DFT results

P replacing Al at the Σ3 (112) symmetric tilt boundary about [1-10] in Cu3Au-type Al3Sc, area per solute atom of 1.64 nm² by DFT (r2SCAN) (remark: not checked against measurements) → segregation energy from a substitutional site in bulk Al3Sc (negative if bound) (most stable site) -1.22 eV